Simulation summary

According to ωB97X-D3(BJ), GeCl₄ + In(CH₃)₃ → GeCl₃CH₃ + In(CH₃)₂Cl (gas-phase ligand exchange) has a d(Ge–C) of the new bond in the first product of 1.92 Å, a Mayer bond index for the Ge-C bond formed in the first product of 1.09, a Hirshfeld charge q(Ge) in the first product of 0.43 e, a r_In–Cl (new bond in product 2) of 2.36 Å, a Mayer bond order (MBO) of the newly formed In–Cl bond in the second product of 0.92 and a Hirshfeld atomic charge of In in the second reaction product of 0.62 e.